Simulation summary

crystal & symmetry & method & ρλ product along the least favorable axis [×10⁻¹⁶ Ω m²] \\
\hline
V6Mo5Ni & Immm & r2SCAN meta-GGA & 13.8 \\
Cr$_{2}$FeIr$_{6}$ & Fmmm & r2SCAN meta-GGA & 16.0 \\